SnSiGe2O8 [P2/m, #10] by SevenNet-0 (machine-learned potential) → formation energy -1.85 eV/atom
Sn3S2Te3Se, two-dimensional crystal by PET-OMat-S (machine-learned potential) → formation energy -0.20 eV/atom
ZrMo2N3 [Cmc21, #36] by BLYP (remark: doubtful: it includes the strain energy of another functional's geometry) → formation energy -0.87 eV/atom
WMoS4 [C2/m, #12], two-dimensional crystal, 1 layer by PBE (remark: doubtful: it includes the strain energy of another functional's geometry) → formation energy -0.91 eV/atom
hexagonal BaCoO3 by AM05 (remark: doubtful: it includes the strain energy of another functional's geometry) → formation energy -1.96 eV/atom
MgCdZn2O4 [Amm2] by PBEsol → formation energy -1.63 eV/atom
Hf2ZrC3 [P-3m1, #164] by r2SCAN (remark: doubtful: it includes the strain energy of another functional's geometry) → formation energy -1.11 eV/atom
BiSbSeTe2 [R3m, #160] by optB88-vdW → formation energy -0.24 eV/atom